Computed values

isolated neutral Li–Zn diatomic system, different orbitals for different spins, lowest state found; scalar-relativistic r²SCAN; expectation value of S² (1.3 Å apart): 0.76; expectation value of S² (1.4 Å apart): 0.76; expectation value of S² (1.5 Å apart): 0.76; expectation value of S² (1.6 Å apart): 0.76; expectation value of S² (1.8 Å apart): 0.76; expectation value of S² (2 Å apart): 0.76